amorphous 1:4:1 indium-gallium-zinc oxide, in the absence of defects by r2SCAN ΔSCF (remark: such values missed their lab check; a learned potential made the glass) → mean O 1s minus Ga 2p BE difference, change relative to crystalline β-Ga2O3 (average of 8 quenched samples) -0.17 eV, change in the average O 1s minus Ga 2p core-level binding-energy separation with respect to crystalline β-Ga2O3, lowest value among 8 quenched samples -0.25 eV, Δ(mean ΔBE O 1s − Ga 2p) vs crystalline β-Ga2O3, highest among 8 quenched samples -0.11 eV, sample-to-sample variation (1σ) of the shift in the average O 1s minus Ga 2p binding-energy separation for 8 quenched samples 0.05 eV, sample-averaged shift (8 quenched samples) in the mean O 1s minus In 3d binding-energy difference, referenced to crystalline In2O3 0.25 eV, shift of the mean BE(O 1s) − BE(In 3d) versus crystalline In2O3, minimum over 8 quenched samples 0.12 eV